Calculated properties

BeRh (Pm-3m), geometry optimized at the r²SCAN level / PBEsol + Boltzmann transport with a constant mean free path (remark: not checked against measurements) / relative resistivity change in a transverse magnetic field (orbital effect, averaged over three axes, B times mean free path of 100 T nm) 0.24 % / relative resistivity change in a transverse magnetic field (orbital effect, averaged over three axes, B times mean free path of 1000 T nm) 11 % / longitudinal Lorentz-force magnetoresistance Δρ/ρ0 (three-axis mean, B × mean free path = 100 T nm) 0.055 % / longitudinal Lorentz-force magnetoresistance Δρ/ρ0 (three-axis mean, B × mean free path = 1000 T nm) 1.7 %
adsorbate-free Si(001)-(2×1) strained biaxially by +1.5% in the surface plane, reaction Sb (second layer) + Si (top layer) → Sb (top layer) + Si (second layer) (direct exchange between the top two layers; the two bonded atoms swap places directly, with no adatom or vacancy to help), slab model with a 2.44 nm² lateral cell / HSE06-D3(BJ)//r2SCAN+rVV10 (remark: not checked against measurements; a bare dimer is flat rather than buckled in some state; its electronic state is in doubt; on this stretched face a flat dimer may be lower) / reaction energy (negative = exothermic) -0.96 eV
bare (110) face of tungsten, reaction Zr(NMe2)4 → C8H23N4Zr* + H* (by C-H scission; Zr(NMe2)4 = tetrakis(dimethylamido)zirconium) at a full inhibitor layer of acetylacetone (enol) (bound by Hacac → C5H7O2* + ½ H2; 2.7 per nm²), less one molecule per cell,, 1.48 nm² of surface per supercell / optB88-vdW//r2SCAN+rVV10 (remark: not checked against measurements) / transition-state energy referenced to the reactants at infinite separation -0.48 eV / activation barrier from the adsorbed state 0.34 eV / ΔE‡ shift of the TS level by the inhibitor (inhibited − uninhibited, best site on each) 2.61 eV / final-state energy with products adsorbed, relative to reactants at infinite separation -1.51 eV
columbium (Im-3m), vacancy-mediated germanium diffusion on the niobium sublattice, path: the lowest for long-range travel / DFT (PBEsol) (remark: this method makes the host too soft in shear; an unconfirmed saddle; this method missed its lab check) / migration barrier at a hydrostatic volumetric strain of -1.5% 0.637 eV / migration barrier at a hydrostatic volumetric strain of +1.5% 0.569 eV / activation energy for migration in the most favorable orientation, (110) biaxial strain of -2% 0.611 eV / activation energy for migration in the most favorable orientation, (110) biaxial strain of +2% 0.591 eV / lowest migration barrier over all orientations with uniaxial stress along [100] giving -1% strain 0.622 eV / lowest migration barrier over all orientations with uniaxial stress along [100] giving +1% strain 0.619 eV
rhodium monosilicide (Pnma), oxygen interstitial, another low-lying interstitial site, oxygen adjacent to 1 silicon and 3 rhodium atoms, 1.20 Å from the nearest silicon position in the perfect crystal / r2SCAN meta-GGA / partial charge on oxygen from Bader analysis -1.32 e / Bader atomic volume of oxygen 9.5 Å^3
InGaZnO4 in a low-density amorphous state at 4.75 g/cm³, Zn atom (bonded to 4 O; 2.56 Å from the defect) at an O vacancy holding one H (charge +1; as H on metal; the missing O was bonded to 2 Ga and 1 Zn; nearest metals Zn at 2.0 Å, Ga at 2.5 Å, Ga at 3.3 Å, In at 3.6 Å and In at 3.7 Å) / r2SCAN meta-GGA (remark: such values missed their lab check; a learned potential made the glass; includes a lasting rearrangement of the glass) / ⁶⁷Zn NQCC (C_Q) 29.7 MHz / asymmetry parameter η of the electric field gradient tensor 0.73
reaction Rh(EtCp)* → Rh* + (EtCp)* on Rh(211) / optB88-vdW//rev-vdW-DF2 (remark: the same calculation in rev-vdW-DF2 missed its lab check; an earlier saddle may be higher) / intrinsic activation energy of the surface step, from the adsorbed reactant 0.55 eV
bixbyite diindium trioxide (Ia-3), sulfur replacing oxygen, overall spin moment 1 μB when the defect charge is +1, 0 μB when it is 0 / DD-r2SCAN (remark: one charge is never the lowest (negative U); the host also self-traps holes; such values missed their lab check) / vertical emission energy for recombination of a valence band hole with the defect in charge state 0 0.53 eV / vertical optical ionization energy, hole to the valence band, initial charge state +1 2.88 eV
amorphous multicomponent oxide with In, Ga and Zn cations in a mole ratio of 4:1:1, O atom (bonded to 3 In; 3.88 Å from the defect) at interstitial H (charge -1; as a hydroxyl; nearest metals Ga at 2.5 Å, Zn at 2.7 Å, In at 2.7 Å, Zn at 3.1 Å and In at 3.2 Å) / LAK on r2SCAN geometries (remark: such values missed their lab check; a learned potential made the glass; it may ionize in a larger cell; metals trap two of the electrons, and in HSE06 such forms are almost never as stable as charge +1) / ¹⁷O quadrupolar coupling constant C_Q 4.67 MHz
the gas-phase reaction InMe3 + HF → InMe2F + CH4 / ωB97M-V//PBE0-D3(BJ) (remark: not checked against measurements) / enthalpy of reaction at 298 K -115.6 kJ/mol / ΔrG (298 K, 1 bar) -115 kJ/mol / ΔrG (500 K, 1 bar) -115 kJ/mol / ΔrG (700 K, 1 bar) -114 kJ/mol
non-crystalline HfO2 with 6.7 surface OH groups per square nanometer, reaction Hf(NMe2)4 → HfC8H24N4(H)* (in which the surface's O-H bond parts, with what it took from the surface in brackets; Hf(NMe2)4 = tetrakis(dimethylamido)hafnium) at a full inhibitor layer of benzenethiol (bound by PhSH + OH* → C6H5S* + H2O; 4.2 per nm²), less one molecule per cell,, 10 Pa gas pressure, 1.19 nm² cell / transition-state theory on optB88-vdW//r2SCAN+rVV10 (remark: not checked against measurements; an unconfirmed saddle; one patch of a glass that a learned potential made; with estimated vibrations) / decadic logarithm of the rate coefficient in s⁻¹ for reaction out of the adsorbed state at 250 °C 8.0
gas-phase reaction SnMe3(NiPr2) → SnMe3(NHiPr) + propene / ωB97M(2)//PBE0-D3(BJ) (remark: not checked against measurements) / enthalpy of activation, ΔH‡, at T = 298 K for one step 252.3 kJ/mol